At the hybrid DFT (HSE06) level, KInP in P-1, triclinic shows a hole mass (harmonic mean over directions) of 0.906 m_e. According to r²SCAN+SOC, Ge substituting for Bi (6-fold site) in laitakarite (Bi4Se3) in R-3m (1 in 16) (remark: doubtful: it includes the strain energy of another functional's geometry) has a substitution energy of 0.35 eV. At the r²SCAN+D4 level, CaAgBi (10-10) in P6_3mc, hexagonal (slab thickness = 4.2 Å) shows an electron affinity of 3.53 eV. According to hybrid DFT (HSE06), RhCo4Ga5 (110) in P4/mmm, tetragonal (slab thickness = 6.1 Å) (remark: doubtful) has a work function of 4.42 eV. At the DFT-PBEsol level, ordered Sn0.6Ge0.4 in F222, orthorhombic shows a density of states within about 0.4 eV of the Fermi level of 0.098 states/eV per atom. At the SevenNet-l3i5 (machine-learned potential) level, Co2Ag2Cu (11-20) in R3m, rhombohedral (slab thickness = 5.3 Å) shows a surface energy of 1.29 J/m². According to r²SCAN+SOC, Hf2Pt9Zn in P4/mmm, tetragonal has a density of states within about 0.4 eV of the Fermi level of 0.496 states/eV per atom. According to HSE06+D3(BJ), a neutral Se vacancy (site 3 of 3) in Ga4Se3S in P-6m2 (48-atom cell, from the pure elements) (remark: doubtful: it includes the strain energy of another functional's geometry) has a formation energy of 3.31 eV. At the HSE12s level, NiAs-type magnesium telluride (11-20) (slab thickness = 10.5 Å) shows an electron affinity of 4.11 eV. According to hybrid DFT (HSE06), In_Ge (site 1 of 2) in Al2Ge2O7 in P2_1/m, monoclinic (1 out of 8) has a substitution energy of 3.00 eV. According to DFT-PBEsol, neutral V_Se (site 2 of 5) in ordered HfS0.5Se1.25Te0.25 in Pm, monoclinic (48 atoms per supercell) (remark: doubtful) has a net spin moment of the cell of 0.000 μB. At the HISS level, HfPd2In in P4/mmm, tetragonal (with +1.6% equibiaxial strain parallel to (001) in the ordered crystal's frame) shows a density of states within about 0.4 eV of the Fermi level of 0.370 states/eV per atom.